r²SCAN run on cubic Ta (space group Im3̄m), sulfur hopping between interstitial positions, rate-limiting transition state for 3D diffusion, S adjacent to 8 Ta finished: lower S vibrational frequency ħω normal to the jump path in a rigid host lattice = 57 meV, higher S vibrational frequency ħω normal to the jump path in a rigid host lattice = 57 meV